- chlorine at a Σ5 (001) twist grain boundary in face-centered cubic copper, substitutional at Cu site, 1.56 solute atoms/nm²: LAK + Landauer transport (remark: the same calculation in r2SCAN missed its lab check on pure metals' clean boundaries; may not be converged) solute contribution to the specific grain boundary resistance 0.173 fΩ m², specific resistance (resistance × area) 0.329 fΩ m², R̄ 26.7 %, Landauer conductance per unit cross-sectional area 0.8096 ×10¹⁵ S/m²
- 4H-SiC, Fe_{i}, 4H polytype, charge -1, spin 1/2, about C1 symmetry, nucleus: Si with 4 C at 1.88 to 2.03 Å and 1 Fe at 2.19 Å, 2.19 Å from the atom with the most spin: HSE06 spin-up minus spin-down electron count in the atom's Voronoi cell -0.006 electrons, site-projected net spin of s character (PAW sphere) -0.001 electrons, p-orbital spin population in the atom's PAW sphere 0.003 electrons, d-orbital spin population in the atom's PAW sphere -0.003 electrons
- surface-bound SiO on silicon-terminated tetragonal WSi2(112): r2SCAN+rVV10//rev-vdW-DF2 (remark: the same calculation in rev-vdW-DF2 missed its lab check) adsorption energy ΔE_ads (exothermic negative) -2.81 eV, formation energy w.r.t. H2O(g) + SiH4(g) + H2(g) -1.06 eV
- gas-phase reaction Mo(CH2CHCH2)4 → Mo(CH2CHCH2)3 + CH2CHCH2: a collision-limit estimate on PBE0-D3(BJ) with Lindemann falloff (remark: not checked against measurements) common logarithm of an upper bound to k in s⁻¹ at 300 °C, N2 bath gas at 100 Pa 5.1
- dissociation of adsorbed SiClI2 into SiI2* and Cl* on Si-terminated Mo3Si(110): optB88-vdW//rev-vdW-DF2 (remark: not checked against measurements) ΔE of reaction with adsorbates at infinite separation 0.23 eV
- In impurity at the (10-12) symmetric tilt boundary with [1-210] tilt axis in hexagonal close-packed Ru, areal solute density 1/0.69 nm⁻²: r2SCAN (remark: not checked against measurements) ΔE_seg,FS from substitutional bulk Ru, minimum-energy site on either fracture surface, negative if bound -2.85 eV
- cerium-doped ZrO2 in the polar Pca2_1 phase, Ce on 6.25% of cation sites, (001) film, εxx = εyy = +3%, single SQS cell (Zr30Ce2O64): r2SCAN+rVV10 (remark: not checked against measurements) orientationally averaged static dielectric constant, clamped cell 30.6, κ along the surface normal of the film (static, fixed strain) 32.1, average ion-clamped dielectric constant ε∞ 5.17, ε11^S (static, a = long axis) 23.3, b-axis static k value at fixed strain 36.3, polar-axis (c) static dielectric constant, strain-clamped 32.1
- cubic diamond (C), Cr_{C}, neutral defect with 2 unpaired electrons: r2SCAN Cr off-centering distance d_off 0.01 Å